Simulation summary

2H-SiC; GFN1-xTB (tight binding); structural energy difference relative to the P3m1 form: 24.12 meV/atom